| crystal | space group | theory | result |
|---|---|---|---|
| TcCoO4Cl | P-1 | r²SCAN+U+rVV10 | saturation magnetization 0.33 T |
| Al2Ca3Si2 | Immm | r2SCAN | daylight transmission at 10 nm thickness 27 %; bandwidth of hyperbolic dispersion 0.37 eV; mean ε2 over 800–2500 nm (interband only, no Drude term) 9.1 |
| HgSrK2F8 | P2/m | r2SCAN | saturation magnetization 0.12 T |
| Al2AuCu2 | C2/m | r2SCAN | colour parameter L* 84; redness (a*) 0.00; b* (CIELAB color) 1; CIELAB chroma C* 1 |
| In2Cu4MgSc | P4/mmm | r2SCAN | compression modulus 99 GPa |
| Co20V3B6 | Fm-3m | r2SCAN | net spin moment 0.7 μB per atom |
| Sb2CNS3F11 | P-1 | r²SCAN+rVV10 | energy above hull (E_hull) 83 meV atom⁻¹; cohesive energy per atom 3.81 eV atom⁻¹; ρ 3.30 g cm⁻³; E_form (SOC) -1.741 eV atom⁻¹ |
| calciolangbeinite-C (K2Ca2S3O12) | - | HSE06 | theoretical Eg 7.3 eV |
| Ga6Mg5 | Cmmm | r2SCAN | colour parameter L* 83; redness (a*) 5; b* (CIELAB color) -3; CIELAB chroma C* 5 |
| C16H12Cl2CoN8 | P-1 | r²SCAN+rVV10 | H 1s electron count per atom (filled states) 0.6; barycentre of the filled part of the H 1s band referenced to the valence band edge Ev -6.72 eV; Cl 3p electron count per atom (filled states) 5.1; barycentre of the filled part of the Cl 3p band referenced to the valence band edge Ev -3.79 eV |
| Au2GdLi | P6_3/mmc | r2SCAN | average volume per atom 20 Å3/atom |
| RuCs2Br2Cl4 | I4/mmm | r²SCAN+rVV10 shifted to the HSE06 gap | theoretical blueshift of the absorption onset from the bandgap 0.14 eV; optical absorption edge at 10 μm⁻¹ (direct transitions only) 1.89 eV; α_dir(589 nm) 0.0061 per μm; ideal PCE at 0.5 μm absorber thickness (direct transitions only) 12.3 % |
| AuPtPdLa2 | P2_1/m | r2SCAN | Pd-site Vzz 5.71 ×10²¹ V/m²; quadrupole asymmetry parameter for palladium 0.60; magnitude of the Pd quadrupole coupling constant 91.1 MHz; max. NQR freq. (Pd) 25.7 MHz |
| Ta3ZnC2 | P63/mmc | r2SCAN | density of electronic states at εF 0.38 per eV per atom |
| GaPd12Mn3 | P4/mmm | r2SCAN | Ga 4p electron count per atom (filled states) 2.0; gallium 4p band centre (filled states only, Fermi level at zero) -3.90 eV |
| Ni2Mn3O8 | C2/m | r²SCAN+U | average Bader volume of Ni 9.4 Å3; average Bader volume of Mn 6.6 Å3; average Bader volume of O 11.4 Å3 |